Within HSE06 + SOC, negative charge carriers (e⁻) in monoclinic Cs2SnSe3 (#12) is found to have a Seebeck coefficient (1e+18 cm⁻³ doping, 300 K) of -459 uV/K, a Seebeck coefficient (1e+19 cm⁻³ doping, 300 K) of -275 uV/K, a Seebeck coefficient (1e+20 cm⁻³ doping, 300 K) of -144 uV/K and a Seebeck coefficient (1e+21 cm⁻³ doping, 300 K) of -61 uV/K.